Simulation summary

With r²SCAN+U, we obtain for LiFeSi₂O₆ pyroxene (C2/c) a maximum atomic magnetic moment μ_max of 3.99 Bohr magnetons, a saturation magnetisation μ_0M_s of 0.00 T and a FM stabilisation energy against the most favourable competing order of -7 meV per magnetic atom.